Computed values

formula, symmetry, system, functional, remark, result
rock salt MgS, Fm3̄m, -, LDA, -, mean electron mass 0.34 electron masses
CaO₂, Fm3̄m, -, SCAN, "doubtful: a missing or small moment may come from starting with too little spin, or none", computed band gap 0.0 eV
BeCd₆S₇, R3, -, GW (G0W0@r2SCAN), -, computed band gap 2.6 eV
Cr2FeGaN, P4/mmm, +1.2% biaxial strain in the (001) plane, PBEsol+SOC, -, net moment 0.3 μB per atom
Au₅Al₃, Cmmm, at the lattice parameters of Pt₅Al₃, r2SCAN, -, density of states within about 0.2 eV of the Fermi level 0.232 states/eV per atom
NbMnGaC, P6̄m2, -, r2SCAN, -, density of states within about 0.2 eV of the Fermi level 0.526 states/eV per atom; spin polarisation near the Fermi level 11.59 %; largest spin moment on one atom 1.871 μB
perovskite ZnGeO₃, Pnma, -, SevenNet-l3i5+D3(BJ) (machine-learned potential), -, energy of formation -1.5 eV per atom
PtV2Ge4, R-3m, on the lattice of PtNi2Ge4, PBEsol, -, computed band gap 0.0 eV
Ti4NbN4, I4/m, -, r2SCAN+SOC, -, volume 11 Å³ per atom
SiO₂, Cc, "ε_biax = +1.5% in the (001) plane, all other strains zero", Tersoff (force field), -, "energy relative to the unstrained cell 3.704 meV/atom; mean in-plane stress, positive in tension 2.461 GPa"
C₆H₁₅N₃O₇, P2₁, -, DSH, -, computed smallest direct gap 8.781 eV
hexagonal Sb₂Te, P3̄m1, -, r2SCAN+D3(BJ), -, density of states within about 0.2 eV of the Fermi level 0.072 states/eV per atom